Computed values

1. monoclinic Mo₄Ta₂C₃ in C2/m, -2.4% (001) biaxial strain: MACE-MPA-0 (machine-learned potential) energy relative to the unstrained cell 18.38 meV/atom, mean in-plane stress, positive in tension -9.858 GPa